DFT results

r²SCAN gives Cr3Si-type Nb₃Si a bulk modulus of 185 GPa.
r²SCAN+U predicts that Li2CuW2O8 [P-1] has a Λ_50 (r2SCAN+U phonon BTE, 300 K) of 29.5 nm, a four-phonon contribution to the total scattering rate of heat-carrying phonons at room temperature (BTE, r2SCAN+U) of 11.0 % and a normalised phonon thermal conductivity κ_ph/κ_ph,bulk at grain size d = 50 nm and T = 300 K (r2SCAN+U) of 62.2 %.
PBEsol gives Sr3Ag11 [Immm] a shear modulus of 21 GPa and a tensile modulus of 58 GPa.
r²SCAN gives monoclinic SrMo₂O₁₆P₄ [P2₁/c] a magnetization M of 0.00 μ_B/atom.